Simulation summary

Mg interface diffusion at the Mo(110) ∥ TiN(111) CSL interface (Ti termination), 14:13 surface unit cells, twist angle 0.8°, in-plane strain in TiN of 0.2% and -2.7% / RPBE (remark: the same calculation in r2SCAN missed its lab check; an idealized interface) / migration barrier of the pair of substitutional Mg and a vacancy on Mo sites (along [-111]) 1.51 eV / migration barrier of the pair of substitutional Mg and a vacancy on Mo sites (along [1-12]) 1.51 eV / migration barrier of the Mg interstitial or interstitialcy (along [-111]) 0.68 eV / migration barrier of the Mg interstitial or interstitialcy (along [1-12]) 0.68 eV